Computed values

At the DFT-r2SCAN level, T′-Sm2CuO4 (space group I4/mmm) shows a volume of 13.1 Å^3/atom.

At the DFT-r2SCAN level, AlHS$_{2}$ (space group Pna2$_{1}$) shows a calculated E$_{gap}$ of 3.90 eV.

At the a calculation of effective masses (r2SCAN on HSE06+D3's structure, without spin-orbit coupling) level, PdSBr$_{2}$ (space group P$\bar{1}$) shows a minimum eigenvalue of the hole effective-mass tensor of 0.57 mₑ, an effective hole mass m$_{h}$* along the direction of largest mass of 7.00 mₑ, a vertical energy spacing from the valence band edge to the next band below of 0.26 eV, a minimum energy separation to the next conduction band for states near the CBM of 0.04 eV, a closest approach in energy of the top valence band to the next lower band around the VBM of 0.01 eV and a r2SCAN-calculated heaviest directional mass among electrons and holes of 8.15 mₑ.

At the DFT-r2SCAN level, Ga$_{5}$Ni$_{7}$ (space group Immm) shows a ρ of 9.00 g cm⁻³, an E$_{hull}$ (compound itself excluded from the hull) of 43 meV atom⁻¹, an E$_{coh}$ of 4.23 eV per atom and a N(E$_{F}$) of 0.58 per eV per atom.

According to DFT-r2SCAN, GaCoIr$_{2}$ (space group Fm$\bar{3}$m) has an E$_{f}$ of -0.19 eV per atom.

At the r2SCAN with independent particles and HSE06's gap level, wolframite-type ScTaO4 (space group P2/c) shows a V-number of 36.5.

According to r2SCAN+rVV10, ZnCsSiTe$_{3}$ (space group C2/m) has a ρ of 4.65 g cm⁻³, an E$_{hull}$ (compound itself excluded from the hull) of 59 meV atom⁻¹ and an E$_{coh}$ of 3.03 eV per atom.

At the DFT-r2SCAN level, LiRbS (space group Pnma) shows a ρ of 2.58 g cm⁻³, an E$_{hull}$ (compound itself excluded from the hull) of 23 meV atom⁻¹ and an E$_{coh}$ of 3.13 eV per atom.

At the r2SCAN+rVV10 level, BiHg$_{2}$Cs$_{2}$Sb (space group Pmm2) shows a ρ of 6.79 g cm⁻³, an E$_{hull}$ (compound itself excluded from the hull) of 5 meV atom⁻¹, an E$_{coh}$ of 1.84 eV per atom and a N(E$_{F}$) of 0.05 per eV per atom.

At the DFT-HSE06 level, Bi$_{4}$Mg$_{4}$CaBa (space group P2/m) shows a calculated smallest direct gap of 0.95 eV.

At the DFT-r2SCAN level, Be$_{3}$Ni$_{4}$Ge (space group Im$\bar{3}$m) shows a ρ of 7.16 g cm⁻³, an E$_{coh}$ of 4.58 eV per atom and a N(E$_{F}$) of 0.569 per eV per atom.

At the DFT-r2SCAN level, rock-salt cesium hydride (space group Fm$\bar{3}$m) shows an electronic dielectric permittivity ε$_{el}$ (r2SCAN meta-GGA) of 2.93.

According to r2SCAN, from the Fermi surface, In$_{6}$Au$_{4}$K (space group P$\bar{6}$m2) has an average plasma frequency of 5.08 eV.

According to r2SCAN+D4, Bi$_{2}$Y$_{2}$Te$_{3}$ (space group R$\bar{3}$m) has a ρ of 6.54 g cm⁻³, an E$_{hull}$ (compound itself excluded from the hull) of 70 meV atom⁻¹ and a N(E$_{F}$) of 0.23 per eV per atom.

At the DFT-r2SCAN level, AgScS2 (space group Cmmm) shows an E$_{f}$ of -1.33 eV per atom.

At the DFT-r2SCAN level, Ti$_{2}$B$_{2}$O (space group P$\bar{6}$m2) shows a volume of 9.1 Å^3/atom.

At the DFT-r2SCAN level, Cd$_{4}$SrBa (space group Imm2) shows a volume of 30.5 Å^3/atom.

According to DFT-r2SCAN, witherite (barium carbonate) (space group Pnma) has a magnetic moment per atom of 0.00 μ_B/atom.

According to r2SCAN+rVV10, TaIrBa$_{2}$O$_{6}$ (space group Fm$\bar{3}$m) has a lowest optical phonon frequency of 126 cm^-1 and a top of the phonon spectrum at Γ with the LO–TO correction applied of 819 cm^-1.

According to r2SCAN+D4, CuLuSeS (space group P2$_{1}$/m) has a ρ of 6.99 g cm⁻³ and an E$_{hull}$ (compound itself excluded from the hull) of 21 meV atom⁻¹.

According to DFT-HSE06, indium antimonate (InSbO$_{4}$) (space group P2/c) has a calculated E$_{gap}$ of 3.03 eV.

According to r2SCAN+rVV10, NaLi3S2 (space group Pmn21) has a magnetic moment per atom of 0.00 μ_B/atom.

According to DFT-r2SCAN, Sn$_{3}$SeS$_{2}$ (space group P2$_{1}$3) has a magnetic moment per atom of 0.00 μ_B/atom.

According to DFT-r2SCAN, NiZrAs (space group Pnma) has an E$_{f}$ of -0.96 eV per atom.

At the r2SCAN+rVV10 level, CuK$_{5}$Sb$_{2}$ (space group P6$_{3}$/mmc) shows a calculated Kane parameter E$_{p}$ for the transition across the lowest direct bandgap of 0.00 eV.

At the DFT-r2SCAN level, Ga$_{2}$MgGe$_{2}$O$_{8}$ (space group P$\bar{3}$) shows an electron effective mass of 0.36 mₑ.

At the r2SCAN+rVV10 level, lithium aluminum disulfide (LiAlS$_{2}$) (space group I$\bar{4}$2d) shows an E$_{f}$ of -1.47 eV per atom.

According to DFT-HSE06, Ge$_{2}$TeI$_{2}$ (space group R$\bar{3}$m) has a calculated smallest direct gap of 1.64 eV and a calculated electronic band gap E$_{g}$ with SOC included of 1.39 eV.

At the DFT-PBEsol level, ScCuOS (space group P4/nmm) shows an ion-clamped dielectric constant of 8.87, a min ω$_{opt}$(Γ) of 43 cm^-1 and a top of the phonon spectrum at Γ with the LO–TO correction applied of 619 cm^-1.

According to DFT-r2SCAN, Ti$_{2}$ZnMgO$_{6}$ (space group R3) has a calculated E$_{gap}$ of 3.50 eV.

At the rev-vdW-DF2 level, Sn$_{2}$Sr$_{3}$GeTe$_{6}$ (space group Pm) shows a ρ of 5.33 g cm⁻³ and an E$_{hull}$ (compound itself excluded from the hull) of 38 meV atom⁻¹.

At the r2SCAN, averaged at 300 K level, sodium thioantimonite (Na$_{3}$SbS$_{3}$) (space group R3m) shows an average hole effective mass of 3.23 mₑ.